DFT results

TaMo₄Se₁₀ [P1], sheet, 1L | r²SCAN | electronic density of states near the Fermi level (within about 0.2 eV): 0.400 states/eV per atom
Pt₂GeSi [Pmc2₁], (100) slab, 9.1 Å thick film | HSE | electronic density of states near the Fermi level (within about 0.2 eV): 0.251 states/eV per atom
VW₄Si₃ [I4/mcm], (101) slab, 10.7 Å thick film | GGA-PBEsol | electronic density of states near the Fermi level (within about 0.2 eV): 0.752 states/eV per atom
BaNbRhAs₂ [I4̄m2], (100) slab, 6.1 Å thick film | r2SCAN+SOC | electronic density of states near the Fermi level (within about 0.2 eV): 0.626 states/eV per atom